Computed values

* baddeleyite-type HfO2, N in an interstitial position, most favourable atomic arrangement for each defect charge: DD-r²SCAN (remark: not checked against measurements) relaxation volume in charge state +3 with the Fermi level at the valence band maximum 6.1 Å³, Ω_rel for q = +3 with EF at the conduction-band minimum 9.8 Å³, strain derivative of the defect formation energy, dE_f/dε, for biaxial tension in the (001) plane, q = +3, EF at the VBM -121 meV/%, strain sensitivity of the charged-state formation energy at the VBM, q = +3, uniaxial tensile stress along [100], signed per unit tensile strain 44 meV/%